First-principles data

1. tetragonal HfGe2N4 [I-42d]: r²SCAN+D3(BJ) formation energy -0.65 eV atom⁻¹
2. tetragonal In4SnSb [P4/mmm]: MS-PBEl (remark: doubtful: it includes the strain energy of another functional's geometry) formation energy 0.04 eV atom⁻¹
3. hexagonal PtCu2Sn2 [P-6m2]: r²SCAN formation energy -0.08 eV atom⁻¹
4. tetragonal V2NiSi2 [P4/mbm]: PET-OMat-S (machine-learned potential) formation energy -0.45 eV atom⁻¹
5. orthorhombic magnesium chromate(VI) (MgCrO4) [Cmcm]: LDA (remark: doubtful: it includes the strain energy of another functional's geometry) formation energy -2.43 eV atom⁻¹; vs observed: MgCrO4 (phase not stated): formation enthalpy -1342.8 kJ/mol (298 K)
6. orthorhombic ZrSi2CGe2 [Imm2]: BEEF-vdW formation energy 0.13 eV atom⁻¹
7. trigonal Ni2CuGa3 [P-3m1]: LDA formation energy -0.31 eV atom⁻¹
8. monoclinic BaAs2 [C2/c]: HSE06 formation energy -0.84 eV atom⁻¹